Bi2SO6 in C2/c / MACE-MPA-0+D3(BJ) (machine-learned potential) / average volume per atom 12.9 Å^3/atom
KCuS in Cmcm / DFT-HSE06 / average volume per atom 22.0 Å^3/atom
HfZr2VN4 in P-6m2 / PET-MAD-S 1.6 (machine-learned potential) / average volume per atom 11.0 Å^3/atom
Sc3RuAl3Sn2 in P-62m / MACE-MPA-0 (machine-learned potential) / average volume per atom 19.6 Å^3/atom